Na₂NiSn₃O₈ [R3m] / hybrid DFT (HSE06) / volume: 14.0 Å³/atom